Calculated properties

We ran DFT (PBEsol) on TiZrPb₂O₆ (I4mm) (remark: doubtful) and found that its effective mass of electrons is 0.82 m_0. We ran DFT (PBEsol) on As₃N₅ (Imm2) (-1.2% (100) biaxial strain) and found that its effective mass of electrons is 0.23 m_0. When cubic BaTiO3 (Pm-3m) (at 6 GPa) is calculated with DFT (PBEsol), the effective mass of electrons is 0.57 m_0. In the lab, BaTiO3 (phase not stated) at ambient pressure shows an electron mass of 10 m_e (smallest effective mass, slightly oxygen-deficient). We ran DFT (PBE) on NaHZnP₂O₇ (P1̄) (+3% [100] uniaxial strain) and found that its effective mass of electrons is 0.49 m_0. We ran DFT (PBEsol) on ScAlN2 (P-6m2) and found that its effective mass of electrons is 0.53 m_0. We ran DFT (PBEsol) on LaScS3 (Pnma) (-1.5% biaxial strain in the (010) plane) (remark: doubtful) and found that its effective mass of electrons is 0.68 m_0. When GaBN₂ (P4̄m2) is calculated with DFT-LDA, the effective mass of electrons is 0.48 m_0. When Cd2SnGeO6 (R3) is calculated with revPBE, the effective mass of electrons is 0.15 m_0. When AlScO₃ (R3c) is calculated with DFT (PBE) (remark: doubtful), the effective mass of electrons is 2.80 m_0. We ran DFT (PBE) on SnCdO₃ (C2/m) (+1.2% [010] uniaxial strain) and found that its effective mass of electrons is 0.19 m_0. When Hf₂GeSiO₈ (I4̄m2) is calculated with DFT (PBEsol), the effective mass of electrons is 0.56 m_0. When CuNa₃I₄ (P4̄3m) is calculated with DFT (PBE), the effective mass of electrons is 0.31 m_0. When HgPbSe₂ (P3m1) is calculated with rev-vdW-DF2 (remark: doubtful), the effective mass of electrons is 0.36 m_0. When Si₂GeO₆ (C222) (+2% (001) biaxial strain, out-of-plane dimension fixed) is calculated with DFT-LDA, the effective mass of electrons is 0.53 m_0. When Ga₃InSe₃S (P3m1) is calculated with PBE+D3(BJ), the effective mass of electrons is 0.12 m_0. We ran DFT (PBE) on Ni₄SiGeO₈ (F4̄3m) (-1.5% (001) biaxial strain) (remark: doubtful) and found that its effective mass of electrons is 0.85 m_0.